{"formula": "C3H3S2Br", "sg": "Fmm2", "xc": "r2SCAN+D4", "cell volume per atom [Å³/atom]": 17.1}